First-principles data

TiNbC2 (P4/mmm, No. 123) was studied in r2SCAN meta-GGA, where its λ at the reflectance dip equals 690 nm and its reflectivity at the bottom of the spectral dip equals 34 %. Zr2VAu (P4/mmm, No. 123) was studied in r2SCAN meta-GGA, where its λ at the reflectance dip equals 440 nm and its reflectivity at the bottom of the spectral dip equals 45 %. Y4ZnN2S (P-6m2) was studied in r2SCAN meta-GGA, where its λ at the reflectance dip equals 410 nm and its reflectivity at the bottom of the spectral dip equals 22 %. BaNi2Al2 (P4/nmm) was studied in r2SCAN meta-GGA, where its λ at the reflectance dip equals 420 nm and its reflectivity at the bottom of the spectral dip equals 42 %. Ti3NbB4 (Amm2) was studied in r2SCAN meta-GGA, where its λ at the reflectance dip equals 480 nm and its reflectivity at the bottom of the spectral dip equals 43 %. BaSrSi2 (Amm2, No. 38) was studied in r2SCAN meta-GGA, where its λ at the reflectance dip equals 500 nm and its reflectivity at the bottom of the spectral dip equals 35 %. Sc6NiCu5 (Cmmm) was studied in r2SCAN meta-GGA, where its λ at the reflectance dip equals 480 nm and its reflectivity at the bottom of the spectral dip equals 29 %. La2RhSe (R-3m, No. 166) was studied in r2SCAN+rVV10, where its λ at the reflectance dip equals 650 nm and its reflectivity at the bottom of the spectral dip equals 32 %. ScNi2Zn4 (I4/mmm, No. 139) was studied in r2SCAN meta-GGA, where its λ at the reflectance dip equals 550 nm and its reflectivity at the bottom of the spectral dip equals 47 %. Within r2SCAN meta-GGA, Zr3Al4C6 (R-3m, No. 166) is found to have a λ at the reflectance dip of 560 nm and a reflectivity at the bottom of the spectral dip of 26 %. La4B3C4 (P2/m, No. 10) was studied in r2SCAN meta-GGA, where its λ at the reflectance dip equals 440 nm and its reflectivity at the bottom of the spectral dip equals 27 %. Within r2SCAN meta-GGA, BaSrPt2 (P-6m2, No. 187) is found to have a λ at the reflectance dip of 570 nm and a reflectivity at the bottom of the spectral dip of 28 %.